Simulation summary

Calculations on polar orthorhombic (Pca21) ZrO2 with La on 6.25% of the cation sites and Nb on 6.25% of the cation sites (stress-free, one quasi-random Zr28La2Nb2O64 cell) with DFT-LDA (remark: not checked against measurements) yield a polycrystalline bulk modulus in the Hill approximation of 214 GPa and a shear modulus (Voigt–Reuss–Hill average) of 101 GPa.